DFT results

SCAN+rVV10 gives Sb4Te3SeBr4 (P3m1) a conduction-band effective mass of 0.23 m_0.
GGA-PBEsol predicts that the (110) MnFe2Ge surface (F-43m) (6.0 Å thick) has a γ_surf of 2.14 J/m².
HISS gives the (100) K2LiScCl6 surface (I4/m) (3.4 Å thick) an EA of 3.48 eV.
vdW-DF2 predicts that Cs2TaBr2I4 (C2/m) has a computed bandgap of 0.00 eV.
HSE12s gives Bi on the Hf site (BiHf) in HfZrTiTe6 (P3m1) (1 of 4 replaced) a DOS near EF (about ±0.4 eV) of 0.240 states/eV per atom.
DFT-LDA gives Ge on the Sn site (GeSn) in Cu2ZnSnS4 (P-42c) (1 of 4 replaced) (remark: doubtful: it includes the strain energy of another functional's geometry) a substitution energy E_sub of 0.10 eV.
r²SCAN predicts that Ti2Mn4Al3 (P-3m1) (remark: doubtful) has a DOS near EF (about ±0.4 eV) of 0.460 states/eV per atom, a spin polarization P close to the Fermi level of -60.37 % and a largest atomic spin magnetic moment of 2.304 μB.
r²SCAN gives a neutral O monovacancy (VO) (site 5 of 5) in K2N2O5 (P1) (54-atom simulation cell) a net spin magnetic moment per cell of 2 μB.
GGA-PBEsol predicts that As on the Ge site (AsGe) (7-fold site) in Pt3Ge2 (Cmcm) (1 of 12 replaced) has a substitution energy E_sub of 0.57 eV.
DFT-LDA predicts that ZrTi6N7 (I4/mmm) (remark: doubtful: it includes the strain energy of another functional's geometry) has a formation energy of -2.13 eV per atom.
HSE predicts that a neutral Sn monovacancy (VSn) (10-fold site) in MgYSn2 (I-42m) (32-atom simulation cell) has a DOS near EF (about ±0.4 eV) of 0.289 states/eV per atom.
HISS predicts that the (010) W2Si surface (Fddd) (4.2 Å thick) has a work function Φ of 4.26 eV.
GGA-PBEsol gives the (11-20) surface of Zr3C2 (R-3m) (5.0 Å film) a DOS near EF (about ±0.2 eV) of 0.778 states/eV per atom.
r²SCAN gives neutral Ni on the Ga site (NiGa) (4-fold site) in Y2Ni4Ga3Si (P-4m2) (30-atom simulation cell) an average outward movement of the atoms coordinating the defect site of -0.026 angstrom and a maximum change in position of a host atom of 0.188 angstrom.
r²SCAN predicts that the (11-20) AgGaTe2 surface (R3m) (4.4 Å thick) has a γ_surf of 0.13 J/m².
MN15-L predicts that a neutral Hf monovacancy (v_Hf) in ordered Hf0.5Zr0.5V2 (F-43m) (24-atom simulation cell) has a DOS near EF (about ±0.4 eV) of 1.344 states/eV per atom.
HSE12s gives Zn on the Co site (ZnCo) in CsCo2Se2 (I4/mmm) (25% Zn substitution) a DOS near EF (about ±0.4 eV) of 0.004 states/eV per atom, a net spin magnetic moment per cell of 7 μB and a largest atomic spin magnetic moment of 2.674 μB.
DFT-LDA gives Al2AsSb (I-42d) (remark: doubtful: it includes the strain energy of another functional's geometry) a formation energy of -0.31 eV per atom.
HSE gives Eu2ZnIn3 (Cm) a DOS near EF (about ±0.4 eV) of 0.332 states/eV per atom, a spin polarization P close to the Fermi level of 0.05 %, a largest atomic spin magnetic moment of 7.002 μB and a EuIn2–EuZn2 mixing energy (Imma endmembers as reference) of -25.89 meV per atom.
GAM gives Ni3AgAl4 (Im-3m) a DOS near EF (about ±0.4 eV) of 0.402 states/eV per atom and a NiAl–AgAl mixing energy (Pm-3m endmembers as reference) of 67.70 meV per atom.
DFT-LDA predicts that Ag on the Cu site (AgCu) in WPd3Cu2 (P4/mmm) (1 of 8 replaced) (remark: doubtful: it includes the strain energy of another functional's geometry) has a substitution energy E_sub of 0.42 eV.
r²SCAN+SOC predicts that Zr2PtGe2 (P4/mbm) has a DOS near EF (about ±0.2 eV) of 0.470 states/eV per atom.
DFT-LDA gives Li substituting for Pd (12-fold site) in Pd5InGe (P4/mmm) (1 in 20) a DOS near EF (about ±0.4 eV) of 0.310 states/eV per atom.
r²SCAN gives Ge4Si11C (Cm) a DOS near EF (about ±0.4 eV) of 0.050 states/eV per atom.
GGA-PBEsol predicts that Ni substituting for Ru in Mg3Ru2Ga3 (P-62m) (1 in 6) has a DOS near EF (about ±0.4 eV) of 0.483 states/eV per atom.
r²SCAN+SOC predicts that the (110) AgCuIn2Bi2 surface (F222) (4.8 Å thick) (remark: doubtful) has a work function Φ of 4.05 eV.
DFT-LDA gives RbNa4I5 (C2/m) a conduction-band effective mass of 0.28 m_0.
r²SCAN gives Y2Zn6Ge3 (P31m) a lattice parameter a of 7.526 angstrom and a cell length c of 3.990 angstrom.
HSE gives the (010) RbInP surface (C2/m) (8.3 Å thick) a computed bandgap of 1.06 eV.
r²SCAN gives Ti substituting for Zr in ZrTaO4 (P-1) (1 in 6) (remark: doubtful) a DOS near EF (about ±0.4 eV) of 0.367 states/eV per atom, a net spin magnetic moment per cell of 0.630 μB and a largest atomic spin magnetic moment of 0.918 μB.
MACE-MPA-0 (machine-learned potential) predicts that NaTeAsO5 (P-1) has a bulk elastic modulus of 31 GPa.
r²SCAN+rVV10 predicts that the (001) surface of orthorhombic CsO4I (Pnma) (14.4 Å film) has a γ_surf of 0.20 J/m².